DFT results

MnCoFe6 [Pmm2, #25]
functional: MEAM (force field)
lowest optical phonon at the zone centre (negative if imaginary): 117.5 cm⁻¹

Ba2ZrTiO6 [P4/mmm, #123]
functional: DFT-PBEsol
lowest optical phonon at the zone centre (negative if imaginary): -274.7 cm⁻¹

Re3MoO12 [P4/mmm, #123]
functional: PET-OMat-S (machine-learned potential)
lowest optical phonon at the zone centre (negative if imaginary): -63.73 cm⁻¹

LuAlSn [Imma, #74]
functional: PET-OMAD-S (machine-learned potential)
lowest optical phonon at the zone centre (negative if imaginary): -66.45 cm⁻¹

tantalum disulphide, 2D sheet, using the TaSe2 cell parameters
functional: DFT-PBEsol
lowest optical phonon at the zone centre (negative if imaginary): 201.0 cm⁻¹

AuCr2GaO4 [C2/m, #12]
functional: MACE-MPA-0 (machine-learned potential)
remark: not the ground state
lowest optical phonon at the zone centre (negative if imaginary): -65.19 cm⁻¹

lonsdaleite germanium, applied [11-20]–[0001] shear of +3.6%
functional: PET-MAD-S 1.6 (machine-learned potential)
lowest optical phonon at the zone centre (negative if imaginary): 62.29 cm⁻¹

Cu2ScN2I [I-4m2, #119]
functional: SevenNet-l3i5 (machine-learned potential)
lowest optical phonon at the zone centre (negative if imaginary): 52.72 cm⁻¹

aluminum orthoarsenate [I-4, #82]
functional: DFT-PBE
lowest optical phonon at the zone centre (negative if imaginary): 131.1 cm⁻¹

ordered Sn0.375Si0.625 [P-43m, #215], ε_[111] = +2.4%, uniaxial
functional: DFT-PBEsol
lowest optical phonon at the zone centre (negative if imaginary): 63.55 cm⁻¹

fluorite-type cobalt disilicide, ε_[111] = +1%, uniaxial
functional: GFN1-xTB (tight binding)
lowest optical phonon at the zone centre (negative if imaginary): 302.1 cm⁻¹

zirconium(IV) selenide, 2D sheet
functional: DFT (LDA)
lowest optical phonon at the zone centre (negative if imaginary): 114.1 cm⁻¹

TiCo2Hg [Fm-3m, #225]
functional: DFT-r2SCAN
lowest optical phonon at the zone centre (negative if imaginary): 194.6 cm⁻¹

GeSi2 [I-4m2, #119], ε_[001] = +1%, uniaxial
functional: PET-OMAD-S (machine-learned potential)
lowest optical phonon at the zone centre (negative if imaginary): 94.91 cm⁻¹

GaBNP [P-6m2, #187], using the AlBNP cell parameters
functional: PBE+D3(BJ)
lowest optical phonon at the zone centre (negative if imaginary): 43.60 cm⁻¹

Ga4PAs2Sb [I-42m, #121], using the In4PAs2Sb cell parameters
functional: GFN1-xTB (tight binding)
lowest optical phonon at the zone centre (negative if imaginary): 66.09 cm⁻¹

MgZnAsBr [R3m, #160]
functional: MACE-MPA-0 (machine-learned potential)
lowest optical phonon at the zone centre (negative if imaginary): -57.70 cm⁻¹

ordered SnS0.5Se0.5 [Pmm2, #25], ε_[010] = -0.5%, uniaxial
functional: DFT-PBEsol
lowest optical phonon at the zone centre (negative if imaginary): -45.74 cm⁻¹

magnesium telluride [P63mc, #186]
functional: WC
lowest optical phonon at the zone centre (negative if imaginary): 19.19 cm⁻¹

YSc4N5 [I4/m]
functional: DFT-r2SCAN
lowest optical phonon at the zone centre (negative if imaginary): 202.1 cm⁻¹

ordered Ge0.75Si0.25 [P-6m2, #187], ε_[0001] = -1.5%, uniaxial
functional: Tersoff (force field)
lowest optical phonon at the zone centre (negative if imaginary): 76.79 cm⁻¹

L12 PdCu3 [Pm-3m, #221]
functional: DFT-PBEsol
lowest optical phonon at the zone centre (negative if imaginary): 152.8 cm⁻¹

magnesium monoxide [P42/mnm, #136], using the ZnO cell parameters
functional: DFT-PBEsol
lowest optical phonon at the zone centre (negative if imaginary): 102.1 cm⁻¹

Fe4CoPt5 [P4/mmm, #123]
functional: EAM (force field)
lowest optical phonon at the zone centre (negative if imaginary): 41.04 cm⁻¹